Calculated properties

Crystal & Symmetry & System & experiment & Theory & Remark & Result \\
\hline
VHfS4 & P2/m & sheet, 1 layer & - & DFT-LDA & - & calculated energy gap 0.00 eV \\
LuTaO$_4$ & P2/c, monoclinic & (001) surface, 5.2 Å thin film & - & DFT (PBE) & - & E$_{vac}$ − E$_{CBM}$ 3.53 eV \\
Sn2AsBr & Pmn21, no. 31 & free-standing 2D crystal, number of layers: 2 & - & rev-vdW-DF2 & - & average nearest-neighbor distance ⟨d$_{NN}$⟩ 2.778 Å; vertical distance between the top and bottom atoms 20.75 Å; mean layer spacing 11.51 Å \\
Ge$_2$Si$_3$ & R$\bar{3}$m, rhombohedral & neutral H interstitial (H$_\text{i}$), Si-rich environment, 30 atoms per supercell & - & rSCAN & doubtful: it includes the strain energy of another functional's geometry & defect formation enthalpy ΔH$_f$ 1.57 eV \\
hcp Y & P6$_3$/mmc, hexagonal & (11$\bar{2}$0) surface, 3.6 Å thin film & - & DFT (PBEsol) & - & D(E) averaged from about 0.2 eV below to about 0.2 eV above E$_F$ 3.298 states/eV per atom \\
RuNiSnSi & Pmn2$_1$, orthorhombic & - & - & DFT (PBEsol) & - & D(E) averaged from about 0.4 eV below to about 0.4 eV above E$_F$ 0.464 states/eV per atom \\
MgZnAl$_4$O$_8$ & P1, triclinic & - & - & HSE06@PBE & - & calculated widest DOS gap near the Fermi level E$_F$ 5.079 eV; calculated energy of the lowest unoccupied state relative to the highest occupied state 5.079 eV \\
rutile VO$_2$ & P4$_2$/mnm, tetragonal & (100) surface, 9.1 Å thin film & VO2 (P21/c): work function 4.81 eV & PBE+U & doubtful & E$_{vac}$ − E$_F$ 5.49 eV \\